First-principles data

PBEsol run on AlNi8 [I4/mmm] finished: volume = 10.6 Å³/atom